Simulation summary

Compound; Space group; Case; Theory; Remark; Result
thermal ALD of CoSi on Co/Si-terminated CoSi(100) from Co(iPr-amd)2, then Si2H6; -; doses: 10 Pa for 2 s then 100 Pa for 10 s, with 5 s purges, iPr-amd: N,N'-diisopropylacetamidinate; a mean-field microkinetic model on RPBE//rev-vdW-DF2 (worse than guessing on published processes); "this model missed its lab check; growth from the precursor alone may be false; the precursor already loosens a ligand as it lands; the model has no sink for the precursor's carbon, so any that stays limits growth; the precursor may be bound too weakly, as this method favours another spin; no growth of CoSi; that may be false, as this functional puts deposition too far uphill"; "net areal density of Co atoms added per cycle at 100 °C 0.00 atoms/nm²; net areal density of Si atoms added per cycle at 100 °C 0.00 atoms/nm²; net areal density of Co atoms added per cycle at 200 °C 0.00 atoms/nm²; net areal density of Si atoms added per cycle at 200 °C 0.00 atoms/nm²; net areal density of Co atoms added per cycle at 300 °C 0.00 atoms/nm²; net areal density of Si atoms added per cycle at 300 °C 0.00 atoms/nm²"
GaAlAs2 (P-4m2) with Se on 6.25% of the As sites (1.4×10²¹ cm⁻³); -; ordered alloy, periodic array of neutral dopants, at the undoped r2SCAN lattice, no spin-orbit coupling; LAK on r2SCAN geometries; not checked against measurements; "band velocity at EF normalised to the undoped value after correction for band folding by the dopant array 0.97; spectral weight of the unfolded band at the Fermi surface 95 %; Se-projected weight of the band at EF 4.5 %; wavefunction weight of the undoped band on the replaced atom at kF 2.5 %"
gas-phase conversion of AlH2F to AlH3 via protonolysis by H2 with release of HF; -; -; PBE0-D3(BJ)//ωB97X-D3(BJ); -; enthalpy of reaction at 298 K 169.1 kJ mol⁻¹
reaction Mo(PhMe)2(g) + 20 CH3CH(CH3)OH(g) → Mo(s) + 20 CH3C(CH3)O(g) + 14 CH4(g); -; -; CCSD(T) with measured sublimation enthalpies; -; heat of reaction at 298 K (ΔH) -1.22 eV
monoclinic HfO2; P21/c; Sr on Hf's site next to interstitial Cu, in its lowest form at each charge; HSE; "the supercell may bias an open shell's anisotropy; not checked against measurements"; "strain derivative of the formation energy in charge state 0 under tensile biaxial strain in the (001) plane -382 meV/%; formation energy change per unit tensile strain under [100] uniaxial stress, defect charge 0 -194 meV/%"
hexagonal La2O3; P-3m1; Hf on La's site next to a vacancy of O, charge -3, spin 1, on the O site with 4 La at a mean 2.39 Å, about Cs symmetry, nucleus: O with 1 Hf at 2.04 Å and 3 La at 2.43 to 2.61 Å, 2.61 Å from the atom with the most spin; PBEsol on HSE06 geometries; "the ground state is unsure; the sign means little, as η is near 1"; ¹⁷O quadrupole coupling constant -1.03 MHz
O2Ru; P42/mnm; P diffusing interstitially, along the fastest diffusion direction, in the (001) plane; r2SCAN + harmonic transition-state theory; "not checked against measurements; run without spin, though r2SCAN would give the crystal moments; one saddle of the network is mostly a move of host atoms, with an assumed prefactor; a lower path may have been missed; most of the impurity would be trapped at vacancies, so a measured diffusivity would be lower"; "log10 of the diffusion coefficient in m²/s at 100 °C -30.6; log10 of the diffusion coefficient in m²/s at 400 °C -20.0; log10 of the diffusion coefficient in m²/s at 800 °C -15.1; effective activation energy of diffusivity, −kB d(ln D)/d(1/T), at 400 °C 1.76 eV; common logarithm of the diffusion frequency factor D₀ in m²/s at 400 °C -6.8"
reactant complex of the gas-phase abstraction Ru(CH2CHCHCH2)(PhEt) + F → Ru(cyclo[C(CHCH3)CHCHCHCHCH])(CH2CHCHCH2) + HF; -; "doublet; PhEt: ethylbenzene"; PBE0-D3(BJ)//ωB97X-D3(BJ); not checked against measurements; ΔH(298 K) relative to separated reactants -233.9 kJ mol⁻¹
CHf; Fm-3m; Si diffusion via vacancies, substituting for C, as a complex with a vacant C site; r²SCAN; "not checked against measurements; activation energies built on it missed their lab check"; "Em (3D) 3.15 eV; highest saddle-point energy for solute jumps, relative to the most stable solute–vacancy pair 3.00 eV"
CoPtO2; R-3m; averaged over orientations, single crystal with fully diffuse surfaces; PBEsol + a Boltzmann size-effect model; "not checked against measurements; its bulk resistivity comes from a calculation that missed its lab check; may not be converged"; "electrical resistivity as a 5 nm thin film at 295 K 4510 μΩ cm; electrical resistivity as a 10 nm thin film at 295 K 2910 μΩ cm; electrical resistivity as a 20 nm thin film at 295 K 1980 μΩ cm; electrical resistivity as a 50 nm thin film at 295 K 1310 μΩ cm"
GaNi; Pm-3m; mode I cleavage on (110), separated between two adjacent mixed Ni–Ga layers, originally 2.03 Å apart; r²SCAN; not checked against measurements; "relaxed W_sep (1×1 cell, total for the two surfaces) 2.42 J/m^2; unrelaxed work of separation (both surfaces combined) 2.70 J/m^2; maximum traction under rigid separation 20.6 GPa; crack opening at the maximum of the traction–separation curve 0.45 Å; unrelaxed work of separation per bond broken 0.25 eV"
bare cubic TaN(100), distorted; -; intact adsorbed Si(OEt)4, coverage 0.65 per nm²; r2SCAN on r2SCAN+rVV10 geometries; "the thin slab distorts; the surface is metastable, as it has a lower form"; adsorbate-modified work function 2.43 eV